DFT results

* an extra He atom in amorphous Ti35Si22N43, in one cell, at the most stable site, with nearby atoms N 2.47, Ti 2.49, N 2.58, N 2.60, N 2.66, Si 2.69, Si 2.75, N 2.76, N 2.76, Si 2.78, Ti 2.90, Ti 2.97, Ti 3.10, Ti 3.14 Å away: DFT-r2SCAN (remark: a learned potential made the glass) He vib. freq. (lowest of 3, fixed host) 261 cm⁻¹, median of the three helium vibration frequencies in the frozen-host approximation 373 cm⁻¹, ν_max of the three He modes (host fixed) 423 cm⁻¹